crystal; case; functional; remark; solute-induced change in the work of separation per solute atom in the Rice-Wang model, solute on the TiN side after fracture (negative = embrittling) [eV]
Ru at the Mo(110)/TiN(001) coincidence interface; A = 0.84 nm² per solute, coincidence lattice of 12:10 surface meshes, azimuthal rotation 26.2°, TiN strained by -1.9% and -4.1%; RPBE; "the same calculation in r2SCAN missed its lab check; an idealized interface, with no sites tried inside the TiN; the fracture surfaces are metastable"; 3.29